DFT-r2SCAN gives Al2 S1 Se2 (Imm2) (in the Ga<sub>2</sub>SSe<sub>2</sub> lattice) an average nearest-neighbor distance of 2.281 Å and a mean bond length between the Al site and its 4 nearest neighbours of 2.369 Å.